First-principles data

NiCoFe3 [#42], -2.4% biaxial strain in the (100) plane | MEAM (force field) | strain-induced change in total energy 2.188 meV atom⁻¹ | average in-plane stress (tensile positive) -0.797 GPa